First-principles data

We ran scalar-relativistic ωB97M-V on an isolated pair of neutral K and As atoms (lowest electronic state found, classical scattering by the repulsive part of the potential, by centre-of-mass energy) (remark: not checked against measurements) and found that its momentum-transfer cross section (at 100 eV) is 3.91 Å², its momentum-transfer cross section (at 300 eV) is 2.28 Å², its momentum-transfer cross section (at 1000 eV) is 1.11 Å² and its momentum-transfer cross section (at 3000 eV) is 0.543 Å².
We ran scalar-relativistic ωB97M-V on the N + La system (two neutral atoms in free space) (lowest electronic state found, classical scattering by the repulsive part of the potential, by centre-of-mass energy) (remark: not checked against measurements) and found that its momentum-transfer cross section (at 100 eV) is 2.97 Å², its momentum-transfer cross section (at 300 eV) is 1.81 Å², its momentum-transfer cross section (at 1000 eV) is 0.869 Å² and its momentum-transfer cross section (at 3000 eV) is 0.393 Å².
We ran scalar-relativistic PBE0 on the Al + Pt system (two neutral atoms in free space) (lowest electronic state found, classical scattering by the repulsive part of the potential, by centre-of-mass energy) (remark: not checked against measurements) and found that its momentum-transfer cross section (at 100 eV) is 3.88 Å², its momentum-transfer cross section (at 300 eV) is 2.42 Å², its momentum-transfer cross section (at 1000 eV) is 1.26 Å² and its momentum-transfer cross section (at 3000 eV) is 0.637 Å².
When the In + Hg system (two neutral atoms in free space) (lowest electronic state found, classical scattering by the repulsive part of the potential, by centre-of-mass energy) is calculated with scalar-relativistic PBE0 (remark: not checked against measurements), the momentum-transfer cross section (at 100 eV) is 5.86 Å², the momentum-transfer cross section (at 300 eV) is 3.85 Å², the momentum-transfer cross section (at 1000 eV) is 2.21 Å² and the momentum-transfer cross section (at 3000 eV) is 1.24 Å².
We ran scalar-relativistic MP2 on an isolated pair of neutral Se and Te atoms (lowest electronic state found, classical scattering by the repulsive part of the potential, by centre-of-mass energy) (remark: not checked against measurements) and found that its momentum-transfer cross section (at 100 eV) is 5.01 Å² and its momentum-transfer cross section (at 300 eV) is 3.14 Å².
We ran scalar-relativistic MP2 on the Zr + Sn system (two neutral atoms in free space) (lowest electronic state found, classical scattering by the repulsive part of the potential, by centre-of-mass energy) (remark: not checked against measurements; less sure, as one determinant describes the pair poorly) and found that its momentum-transfer cross section (at 100 eV) is 5.35 Å², its momentum-transfer cross section (at 300 eV) is 3.33 Å², its momentum-transfer cross section (at 1000 eV) is 1.86 Å² and its momentum-transfer cross section (at 3000 eV) is 0.995 Å².
We ran scalar-relativistic MP2 on the Rb + Re system (two neutral atoms in free space) (lowest electronic state found, classical scattering by the repulsive part of the potential, by centre-of-mass energy) (remark: not checked against measurements; less sure, as one determinant describes the pair poorly) and found that its momentum-transfer cross section (at 100 eV) is 5.01 Å², its momentum-transfer cross section (at 300 eV) is 3.24 Å² and its momentum-transfer cross section (at 1000 eV) is 1.84 Å².
When an isolated pair of neutral N atoms (lowest electronic state found, classical scattering by the repulsive part of the potential, by centre-of-mass energy) is calculated with scalar-relativistic LDA (remark: not checked against measurements), the momentum-transfer cross section (at 100 eV) is 1.09 Å², the momentum-transfer cross section (at 300 eV) is 0.623 Å², the momentum-transfer cross section (at 1000 eV) is 0.233 Å² and the momentum-transfer cross section (at 3000 eV) is 0.0773 Å².
When the Se + Os system (two neutral atoms in free space) (lowest electronic state found, classical scattering by the repulsive part of the potential, by centre-of-mass energy) is calculated with scalar-relativistic PBE0 (remark: not checked against measurements), the momentum-transfer cross section (at 100 eV) is 4.72 Å², the momentum-transfer cross section (at 300 eV) is 3.11 Å², the momentum-transfer cross section (at 1000 eV) is 1.76 Å² and the momentum-transfer cross section (at 3000 eV) is 0.982 Å².
When an isolated pair of neutral Li and V atoms (lowest electronic state found, classical scattering by the repulsive part of the potential, by centre-of-mass energy) is calculated with scalar-relativistic PBE0 (remark: not checked against measurements), the momentum-transfer cross section (at 100 eV) is 1.55 Å², the momentum-transfer cross section (at 300 eV) is 0.741 Å², the momentum-transfer cross section (at 1000 eV) is 0.295 Å² and the momentum-transfer cross section (at 3000 eV) is 0.106 Å².
When the Ti + Co system (two neutral atoms in free space) (lowest electronic state found, classical scattering by the repulsive part of the potential, by centre-of-mass energy) is calculated with scalar-relativistic MP2 (remark: not checked against measurements; less sure, as one determinant describes the pair poorly; far from CCSD(T), as second order isn't enough), the momentum-transfer cross section (at 100 eV) is 2.81 Å², the momentum-transfer cross section (at 300 eV) is 1.79 Å², the momentum-transfer cross section (at 1000 eV) is 0.996 Å² and the momentum-transfer cross section (at 3000 eV) is 0.509 Å².
We ran scalar-relativistic r2SCAN on an isolated Ni⁰–Ni⁰ atom pair (lowest electronic state found, classical scattering by the repulsive part of the potential, by centre-of-mass energy) (remark: not checked against measurements) and found that its momentum-transfer cross section (at 100 eV) is 3.23 Å², its momentum-transfer cross section (at 300 eV) is 2.03 Å², its momentum-transfer cross section (at 1000 eV) is 1.08 Å² and its momentum-transfer cross section (at 3000 eV) is 0.572 Å².
When the Na + Ta system (two neutral atoms in free space) (lowest electronic state found, classical scattering by the repulsive part of the potential, by centre-of-mass energy) is calculated with scalar-relativistic CCSD(T) (remark: not checked against measurements; less sure, as one determinant describes the pair poorly), the momentum-transfer cross section (at 100 eV) is 3.59 Å², the momentum-transfer cross section (at 300 eV) is 2.08 Å², the momentum-transfer cross section (at 1000 eV) is 1.08 Å² and the momentum-transfer cross section (at 3000 eV) is 0.540 Å².
When an isolated pair of neutral Fe and Cd atoms (lowest electronic state found, classical scattering by the repulsive part of the potential, by centre-of-mass energy) is calculated with scalar-relativistic r2SCAN (remark: not checked against measurements), the momentum-transfer cross section (at 100 eV) is 4.30 Å², the momentum-transfer cross section (at 300 eV) is 2.62 Å², the momentum-transfer cross section (at 1000 eV) is 1.41 Å² and the momentum-transfer cross section (at 3000 eV) is 0.763 Å².
When the Rh + Te system (two neutral atoms in free space) (lowest electronic state found, classical scattering by the repulsive part of the potential, by centre-of-mass energy) is calculated with scalar-relativistic LDA (remark: not checked against measurements), the momentum-transfer cross section (at 100 eV) is 5.25 Å², the momentum-transfer cross section (at 300 eV) is 3.47 Å², the momentum-transfer cross section (at 1000 eV) is 1.95 Å² and the momentum-transfer cross section (at 3000 eV) is 1.07 Å².
We ran scalar-relativistic PBE0 on an isolated pair of neutral I and Ir atoms (lowest electronic state found, classical scattering by the repulsive part of the potential, by centre-of-mass energy) (remark: not checked against measurements) and found that its momentum-transfer cross section (at 100 eV) is 5.71 Å², its momentum-transfer cross section (at 300 eV) is 3.81 Å², its momentum-transfer cross section (at 1000 eV) is 2.21 Å² and its momentum-transfer cross section (at 3000 eV) is 1.24 Å².